DFT results

* AgCuMn2Sb2 (P-4m2): PBEsol net moment 0.0 μB per atom
* As2Ni4Ta (P42/mnm): PBE net moment 0.0 μB per atom
* SmSbTe (P4/nmm), +1% biaxial strain in the (110) plane: PBE net moment 1.8 μB per atom
* NbO4Ti (I-4m2), +2.4% biaxial strain in the (001) plane: RPBE net moment 0.1 μB per atom
* Mn2Fe2PdNi3 (Pmmm): AM05 net moment 1.8 μB per atom
* Cs2F6MoTl (Fm-3m): PBE net moment 0.3 μB per atom
* Ba3O15Sr2V4 (P-3m1): r2SCAN net moment 0.0 μB per atom
* HfVS4 (P-4m2): PBEsol net moment 0.2 μB per atom
* O3Pr2 (P-3m1): r2SCAN net moment 0.8 μB per atom
* As3CoCsO9 (P1): PBE+U net moment 0.2 μB per atom
* CsMn2P2 (I4/mmm), -2.25% biaxial strain in the (110) plane: PBE net moment 0.7 μB per atom
* L12 MnPt3, at 3 GPa: PBE net moment 1.1 μB per atom [lab value: MnPt3 (Cu3Au type, Pm-3m) at ambient pressure: saturation moment per atom = 1.01 μB (0 K, ordered state)]